monoclinic (P21/c) HfO2 with Dy on 6.25% of the cation sites and compensating vacancies on 1.56% of the O sites, stress-free, one quasi-random Hf30Dy2O63 cell by r²SCAN+rVV10 -> Dy effective coordination number 6.8, mean bond length around Dy 2.272 Å, Hf effective coordination number 6.6, mean bond length around Hf 2.123 Å, O effective coordination number 3.4, mean bond length around O 2.130 Å